1. O_i in amorphous InGaZnO4 with a low mass density of 4.75 g/cm³, at a site where it rests at charge 0 as a peroxide ion, with O bonded to Ga at 1.94 Å, Zn at 2.21 Å, and O bonded to Ga at 2.05 Å, In at 2.21 Å: r2SCAN meta-GGA (remark: a learned potential made the glass; not checked against measurements, and a related check on crystals missed; the RPA puts such levels lower in energy; one site in one model; includes a lasting rearrangement of the glass) transition level below conduction band (0/-2) 1.09 eV